Simulation summary

Cu5Si (P-62m), -3% uniaxial strain along [11-20], other dimensions held / mBEEF / density of states within about 0.2 eV of the Fermi energy 0.279 states/eV per atom / E(ε) − E(0) 8.532 meV atom⁻¹ / uniaxial stress (+ tensile, − compressive) -7.044 GPa
hexagonal TiAg₃ (P6₃/mmc), (0001)-plane biaxial strain: -2% / optB88-vdW / density of states within about 0.2 eV of the Fermi energy 1.056 states/eV per atom / spin polarisation near the Fermi level 28.76 % / largest atomic spin magnetic moment 0.749 μB
tetragonal ScPdIn₂ (P4/mmm) / vdW-DF3-opt1 (remark: doubtful) / density of states within about 0.2 eV of the Fermi energy 0.703 states/eV per atom
trigonal Sc₂S (P-3m1), at the lattice parameters of Sc₂Se / hybrid DFT (HSE06) / density of states within about 0.2 eV of the Fermi energy 0.849 states/eV per atom / average v_F 3.207 10⁵ m/s
VFe4AlSn2 (R-3m) / DFT-PBEsol / density of states within about 0.2 eV of the Fermi energy 0.456 states/eV per atom / G_VRH 103.6 GPa / VRH-averaged elastic modulus E 266.4 GPa / elastic stiffness coefficient c11 350.2 GPa / elastic stiffness coefficient c12 136.1 GPa / elastic stiffness coefficient c13 138.5 GPa
monoclinic Fe₉Ge (C2/m) / hybrid DFT (HSE06) / density of states within about 0.2 eV of the Fermi energy 0.388 states/eV per atom / spin polarisation near the Fermi level -38.40 % / largest atomic spin magnetic moment 3.075 μB
ScHfRuPt (F-43m) / DFT (r2SCAN) / density of states within about 0.2 eV of the Fermi energy 0.676 states/eV per atom / average v_F 4.831 10⁵ m/s / free-carrier plasma energy averaged over all directions 5.436 eV / orientationally averaged ρλ figure of merit 9.959 10⁻¹⁶ Ω m²
tetragonal Mg₆AuZn (I4/mmm) / optB88-vdW / density of states within about 0.2 eV of the Fermi energy 0.353 states/eV per atom
Mg3TaPd4 (P4/mmm), on the lattice of Mg3HfPd4 / HSEsol / density of states within about 0.2 eV of the Fermi energy 0.520 states/eV per atom
orthorhombic Mo₂AsP (Pmn2₁) / DFT (r2SCAN) / density of states within about 0.2 eV of the Fermi energy 0.482 states/eV per atom
orthorhombic TaTiMo₂ (Cmmm), at the lattice parameters of TaWMo₂ / DFT-PBEsol / density of states within about 0.2 eV of the Fermi energy 1.124 states/eV per atom / average v_F 4.029 10⁵ m/s / free-carrier plasma energy averaged over all directions 6.783 eV / orientationally averaged ρλ figure of merit 6.054 10⁻¹⁶ Ω m²
orthorhombic Ti₃ZnB₄ (Pmmm) / DFT (LDA) / density of states within about 0.2 eV of the Fermi energy 0.198 states/eV per atom
tetragonal TaCuGe₂ (P4/mmm) / DFT (r2SCAN) / density of states within about 0.2 eV of the Fermi energy 0.498 states/eV per atom / average v_F 5.892 10⁵ m/s
trigonal HfZrC (P3m1) / hybrid DFT (HSE06) / density of states within about 0.2 eV of the Fermi energy 0.452 states/eV per atom / average v_F 4.252 10⁵ m/s
TaPt2Ni (I-4m2) / DFT (r2SCAN) / density of states within about 0.2 eV of the Fermi energy 0.357 states/eV per atom / average v_F 5.071 10⁵ m/s / free-carrier plasma energy averaged over all directions 4.402 eV / ħω_p,ab 4.297 eV / c-axis Drude plasma frequency 4.604 eV / orientationally averaged ρλ figure of merit 15.52 10⁻¹⁶ Ω m²
RuAu3 (Pm-3m), on the lattice of RuPt3 / DFT (r2SCAN) / density of states within about 0.2 eV of the Fermi energy 1.167 states/eV per atom / average v_F 2.879 10⁵ m/s / free-carrier plasma energy averaged over all directions 4.649 eV / orientationally averaged ρλ figure of merit 8.766 10⁻¹⁶ Ω m²